- BiIn3Se3Te3, sheet: DFT (r2SCAN) mean distance to the nearest neighbour 2.779 Å, height between the outermost atoms 6.927 Å, lattice constant a 4.140 Å, lattice constant b 7.328 Å, mean distance from the In site to its 6 nearest neighbours 2.952 Å
- β-tridymite SiO$_{2}$, under +0.75% shear between [0001] and [1$\bar{1}$00]: DFT-PBE mean distance to the nearest neighbour 1.616 Å, shortest distance from Si to its first shell of neighbours 1.615 Å, longest distance from Si to its first shell of neighbours 1.617 Å